First-principles data

Compound & System & Theory & Density of states within about 0.2 eV of the Fermi energy [states/eV per atom] \\
\hline
YNi2Sb2 & slab model of the (100) surface, about 9 Å thick (on the ordered crystal's own axes), with Pd for the outermost Ni & DFT-PBEsol & 0.600 \\